## gas-phase reaction SiH3Br → SiH2 + HBr
CCSD(T)//PBE0-D3(BJ) results
ΔH_298K for the reaction: 307.4 kJ mol⁻¹

## TaAs (space group I4_1md), free-standing 0.43 nm diameter [110] nanowire, 4-atom Ta2As2 repeat unit, axial transport at 300 K
RPBE on rescaled r2SCAN geometries results
remark: not checked against measurements
ballistic conductance at -0.2 eV relative to the Fermi level: 0.998 G₀
ballistic conductance at -0.1 eV relative to the Fermi level: 1.61 G₀
ballistic conductance at +0.1 eV relative to the Fermi level: 2.00 G₀
ballistic conductance at +0.2 eV relative to the Fermi level: 2.00 G₀